First-principles data

compound	functional	remark	result	measured
Pca21 HfO2(110) on Cc Cu2GeS3(010)	r2SCAN+rVV10 with HSE06 band edges	-	valence offset (film less substrate) -3.22 eV; conduction offset (film less substrate) 1.59 eV	-
crystalline VW/a-HfO2, interfacial oxygen 4.5 nm⁻²	r2SCAN	a learned potential made the glass	work function of the parted electrode 5.361 eV; unrelaxed work of separation 3.386 J/m²	-
Sn(100) on LiGaO2(100) (β-NaFeO2 structure)	r2SCAN+rVV10	-	spacing 2.36 Å	-
aluminum arsenide (001)/gadolinium interface	r2SCAN with HSE06 band edges	this method failed a lab check: a barrier's change between two contacts on one III–V crystal; this method failed a lab check: a barrier's change between two nitrides or other such compounds on Si or Ge; 4f levels left out	electron barrier 0.42 eV; hole barrier 1.57 eV	-
Ti3O(0001)/SnSb2Te4(0001)	r2SCAN+rVV10	this method failed a lab check: work of separation	work of separation 1.77 J/m²	-
gallium nitride (10-10)/lutetium diboride interface	r2SCAN with HSE06 band edges	this method failed its lab check	electron barrier 0.80 eV; hole barrier 2.35 eV	-
gallium arsenide (110) covered by silicon(110)	r2SCAN+rVV10 with dielectric-dependent hybrid r2SCAN band edges	-	valence offset (film less substrate) -0.21 eV	the interface of Si with GaAs: valence band offset 0.05 eV (Si's edge is the higher, Si overlayer on f substrate, photoemission)
antimony selenide (101) covered by bismuth oxyselenide (103)	r2SCAN+rVV10 with HSE06 band edges	-	valence offset (film less substrate) -0.08 eV	-
diamond(111)/V2B3 interface	r2SCAN with HSE06 band edges	this method failed its lab check	electron barrier 3.93 eV; hole barrier 1.36 eV	-
P63/mmc Zr(10-10) on P-3m1 MgAl2C2(10-11)	r2SCAN+rVV10	-	shortest distance across 2.34 Å; interface dipole 0.92 eV	-
Ti2AlC(0001)/zinc chromite (111)	r2SCAN+rVV10	-	shortest distance across 1.91 Å	-
magnesium chloride (0001) covered by barium hexafluorogermanate (11-20)	r2SCAN+rVV10 with HSE06 band edges	-	valence offset (film less substrate) -1.60 eV; conduction offset (film less substrate) -0.05 eV	-
copper aluminum diselenide (103) covered by copper indium sulfide (103), coincidence cell 4	r2SCAN+rVV10	not checked against measurements	valence offset (film less substrate) -0.02 eV; conduction offset (film less substrate) -1.19 eV	-
Ba2OTe(001) contacted by LaRh2(100)	r2SCAN+rVV10 with HSE06 band edges	this method failed a lab check: a barrier's change between two metals on one substrate	electron barrier 0.35 eV; hole barrier 2.06 eV	-
W0.5Mo0.5Te2/zirconium disulfide van der Waals heterostructure	HSE06 with r2SCAN's spin-orbit shift	unreliable, as it has next to no gap	computed lower sheet's gap 1.981 eV; computed upper sheet's gap 1.286 eV	-
GaAs0.75P0.1875Sb0.0625–germanium heterointerface (substrate: Ge(110))	HSE06 with spin–orbit coupling	-	hole barrier from the first layer into the second -0.559 eV; computed first layer's gap 1.327 eV; computed second layer's gap 0.716 eV	-